Calculated properties

| Compound | Space group | Method | Frequency of the lowest Γ-point optical mode (negative values denote imaginary frequencies) [cm^-1] |
|---|---|---|---|
| tetragonal Ga$_{2}$MgY$_{3}$ | P4/mmm | DFT (PBEsol) | 82.02 |